Simulation summary

compound & space group & case & method & remark & surface energy σ [J m-2] \\
\hline
CaZr5N6 & No. 12 & (010) slab, 4.9 Å thin film & PBEsol & - & 3.44 \\
LaCu2SnSb & No. 129 & (110) slab, 4.4 Å thin film & r²SCAN+SOC & doubtful: it includes the strain energy of another functional's geometry & 0.84 \\
Y5PdCu4 & No. 123 & (110) slab, 4.9 Å thin film & PET-OMAD-S (machine-learned potential) & - & 0.93 \\
Mo2C & No. 58 & (010) slab, 13.0 Å thin film & r2SCAN & - & 3.11 \\
MgCd2O3 & No. 36 & (100) slab, 10.5 Å thin film & r²SCAN+D3(BJ) & - & 1.20 \\
Ti2GeO6 & No. 15 & (010) slab, 12.3 Å thin film & r2SCAN & doubtful: it includes the strain energy of another functional's geometry & 1.55 \\
Cd5OS4 & I-4m2 & (100) surface, 4.1 Å film & r2SCAN & doubtful: the cells may differ in a second way, such as a distortion that only some of them made, so their differences needn't come from the stated change & 0.43 \\
BaCoNiP2 & No. 119 & (100) slab, 7.6 Å thin film & PBEsol & - & 1.00 \\
Ga8Sn & No. 139 & (110) slab, 18.4 Å thin film & r2SCAN & - & 0.55 \\
Zr2AuAg & P4mm & (110) surface, 9.8 Å film & r2SCAN & - & 1.57 \\
La2Ni2Zn & No. 71 & (100) slab, 6.5 Å thin film & MACE-MPA-0 (machine-learned potential) & - & 0.92 \\
Pb2CdS3 & No. 63 & (001) slab, 8.7 Å thin film & PBEsol & - & 0.27 \\
PdCu8 & No. 139 & (100) slab, 3.8 Å thin film & EAM (force field) & - & 1.76 \\
TiPt2Al & No. 123 & (110) slab, 4.0 Å thin film & r²SCAN+SOC & doubtful: it includes the strain energy of another functional's geometry & 1.87 \\
UAg2Tl2Se4 & No. 12 & (010) slab, 4.2 Å thin film & LDA & doubtful: it includes the strain energy of another functional's geometry & 0.55 \\
YIrBi & No. 189 & (10-10) slab, 6.6 Å thin film & MS0 & doubtful: it includes the strain energy of another functional's geometry & 1.19 \\
CuIn2Sb2 & No. 14 & (001) slab, 8.4 Å thin film & HSE06 & doubtful: it includes the strain energy of another functional's geometry & 0.33 \\
NpAs2 & No. 129 & (100) slab, 3.9 Å thin film & HSE06 & doubtful: it includes the strain energy of another functional's geometry & 1.08 \\
V4Ni2P3 & No. 38 & (010) slab, 20.9 Å thin film & MACE-MPA-0 (machine-learned potential) & - & 1.89 \\
Ca6ZnGa & No. 139 & (100) slab, 5.2 Å thin film & LDA & doubtful: it includes the strain energy of another functional's geometry & 0.62 \\
HfNiAuAl & P-3m1 & (10-10) surface, 7.3 Å film & r²SCAN+rVV10 & - & 2.48 \\
AuO & C2/c & (001) surface, 10.2 Å film & r2SCAN & - & 1.18 \\
Ag4SnSb & P4/mmm & (101) surface, 13.6 Å film & LDA & doubtful: it includes the strain energy of another functional's geometry & 0.84 \\
U2Cu4As5 & No. 139 & (101) slab, 7.8 Å thin film & SevenNet-l3i5 (machine-learned potential) & - & 0.67 \\
PtAu5Cu6 & Immm & (001) surface, 17.7 Å film & HSE06 & doubtful: it includes the strain energy of another functional's geometry & 1.22 \\
Ir8Cu & I4/mmm & (110) surface, 11.4 Å film & r²SCAN+SOC & doubtful: it includes the strain energy of another functional's geometry & 3.00 \\
GaAlS2Se & Cm & (010) surface, 5.6 Å film & r2SCAN & doubtful: the cells may differ in a second way, such as a distortion that only some of them made, so their differences needn't come from the stated change & 0.53 \\
ordered CdSe0.5Te0.5 & No. 129 & (100) slab, 6.2 Å thin film & PBEsol & - & 0.56 \\
Ti2Co2Cu & No. 127 & (100) slab, 13.3 Å thin film & vdW-DF3-opt1 & doubtful: it includes the strain energy of another functional's geometry & 2.48 \\
KRhSe2 & R3m & (11-20) surface, 7.7 Å film & r2SCAN & - & 0.68 \\
WMoGe4 & Cmmm & (010) surface, 8.2 Å film & PET-OMAD-S (machine-learned potential) & - & 1.65 \\
ZrIn2 & No. 141 & (001) slab, 20.3 Å thin film & PBEsol & - & 1.20 \\